Simulation summary

* Sr2Pd4CuSi3 in P-4m2: DFT-r2SCAN density of electronic states g(E) within roughly 0.4 eV on either side of the Fermi level 0.488 states/eV per atom
* GeSb3Se6 in P1: r2SCAN+D3(BJ) density of electronic states g(E) within roughly 0.4 eV on either side of the Fermi level 0.276 states/eV per atom
* BaGaP2O8 in C2/m: DFT-r2SCAN density of electronic states g(E) within roughly 0.4 eV on either side of the Fermi level 0.681 states/eV per atom
* Y3SeS2 in P-3m1, neutral Se monovacancy, 24-atom cell: DFT-HSE06 density of electronic states g(E) within roughly 0.4 eV on either side of the Fermi level 0.432 states/eV per atom
* Hf4NbC2N3 in Cm, neutral Hf monovacancy (site 2 of 4), 30-atom cell: r2SCAN+SOC density of electronic states g(E) within roughly 0.4 eV on either side of the Fermi level 0.225 states/eV per atom
* Ta4IrC2 in Cmcm, neutral Ta monovacancy (4-fold site), 42-atom cell: DFT-HSE06 density of electronic states g(E) within roughly 0.4 eV on either side of the Fermi level 0.379 states/eV per atom
* Ti5Rh3 in Im-3m: HISS density of electronic states g(E) within roughly 0.4 eV on either side of the Fermi level 0.805 states/eV per atom
* Ru3NiAl6 in Amm2, neutral Ru monovacancy (next to 9 Al, 4 Ni and 1 Ru), 30-atom cell: DFT (LDA) density of electronic states g(E) within roughly 0.4 eV on either side of the Fermi level 0.310 states/eV per atom
* fcc actinium: DFT-PBEsol density of electronic states g(E) within roughly 0.4 eV on either side of the Fermi level 1.584 states/eV per atom, Voigt–Reuss–Hill shear modulus 16.29 GPa, VRH-averaged elastic modulus E 40.29 GPa, elastic stiffness c11 39.65 GPa, elastic stiffness c12 18.42 GPa, elastic stiffness c44 21.71 GPa
* MgTiCu4 in F-43m, neutral Cu monovacancy, 24-atom cell: MS2 density of electronic states g(E) within roughly 0.4 eV on either side of the Fermi level 0.677 states/eV per atom
* TaPd6Bi in P4/mmm, neutral Ta monovacancy, 32-atom cell: DFT-PBEsol density of electronic states g(E) within roughly 0.4 eV on either side of the Fermi level 0.432 states/eV per atom
* Mn2Au9Ag in P4/mmm, neutral interstitial H atom, 24-atom cell: DFT-r2SCAN (remark: not the ground state) density of electronic states g(E) within roughly 0.4 eV on either side of the Fermi level 0.319 states/eV per atom, degree of spin polarisation around E_F -22.51 %, net spin magnetisation per cell 18.48 μ_B, maximum local spin moment 4.470 μ_B